Computed values

Q: What does r2SCAN give for RhSnTe [P21/c]?
A: The gap slope with pressure is 5.4 meV/GPa, the calculated gap slope with log volume is -0.54 eV, the calculated least direct gap slope with log volume is -0.52 eV and the hydrostatic bulk modulus is 101 GPa.

Task: estimate the r²SCAN+rVV10 result for AgZnGaSe$_{3}$ [Cm, monoclinic].
Answer: gap slope with pressure 50.6 meV/GPa, calculated gap slope with log volume -3.17 eV, calculated least direct gap slope with log volume -3.17 eV and hydrostatic bulk modulus 62.6 GPa

Q: What does r²SCAN+rVV10 give for C2H7N4NaO2 [Pnma]?
A: The gap slope with pressure is -52.0 meV/GPa, the calculated gap slope with log volume is 1.40 eV, the calculated least direct gap slope with log volume is 1.38 eV and the hydrostatic bulk modulus is 26.9 GPa.

Q: What does r2SCAN give for manganese(II) hexacyanoosmate(II) [P$\bar{3}$1m, trigonal]?
A: The gap slope with pressure is -51.8 meV/GPa, the calculated gap slope with log volume is 3.43 eV, the calculated least direct gap slope with log volume is 3.74 eV, the log moment slope with log volume is 0.14 and the hydrostatic bulk modulus is 66.2 GPa.

Task: estimate the r²SCAN+rVV10 result for C$_{14}$H$_{26}$Cu$_{2}$N$_{4}$O$_{10}$ [P$\bar{1}$, triclinic].
Answer: gap slope with pressure -224 meV/GPa, calculated gap slope with log volume 4.03 eV, calculated least direct gap slope with log volume 4.01 eV and hydrostatic bulk modulus 18.0 GPa

Q: What does r2SCAN give for InF$_{2}$ [C2/c, monoclinic]?
A: The gap slope with pressure is -186 meV/GPa, the calculated gap slope with log volume is 5.06 eV, the calculated least direct gap slope with log volume is 5.06 eV and the hydrostatic bulk modulus is 27.2 GPa.

Q: What does r2SCAN give for barium lithium orthosilicate [P6$_{3}$cm, hexagonal]?
A: The gap slope with pressure is 66.0 meV/GPa, the calculated gap slope with log volume is -5.39 eV, the calculated least direct gap slope with log volume is -5.39 eV and the hydrostatic bulk modulus is 81.6 GPa.

Q: What does r2SCAN give for SrRh(PO4)2 [C2/m]?
A: The gap slope with pressure is 0.7 meV/GPa, the calculated gap slope with log volume is -0.05 eV, the calculated least direct gap slope with log volume is -0.04 eV, the log moment slope with log volume is -0.33 and the hydrostatic bulk modulus is 69.8 GPa.

Task: estimate the r2SCAN result for CuZnP$_{2}$O$_{7}$ [P$\bar{1}$, triclinic].
Answer: gap slope with pressure -7.0 meV/GPa, calculated gap slope with log volume 0.80 eV, calculated least direct gap slope with log volume 0.66 eV, log moment slope with log volume 0.06 and hydrostatic bulk modulus 115 GPa

Task: estimate the r2SCAN result for Zn$_{2}$Si$_{2}$As$_{3}$P [C2, monoclinic].
Answer: gap slope with pressure -25.4 meV/GPa, calculated gap slope with log volume 2.05 eV, calculated least direct gap slope with log volume 2.05 eV and hydrostatic bulk modulus 81.0 GPa

Task: estimate the r2SCAN result for BaSrZn2F8 [I-4].
Answer: gap slope with pressure 47.8 meV/GPa, calculated gap slope with log volume -2.93 eV, calculated least direct gap slope with log volume -2.93 eV and hydrostatic bulk modulus 61.2 GPa

Q: What does r²SCAN+rVV10 give for C$_{13}$H$_{9}$MnNO$_{5}$ [Imma, orthorhombic]?
A: The gap slope with pressure is -89.7 meV/GPa, the calculated gap slope with log volume is 1.93 eV, the calculated least direct gap slope with log volume is 1.74 eV, the log moment slope with log volume is 0.10 and the hydrostatic bulk modulus is 21.5 GPa.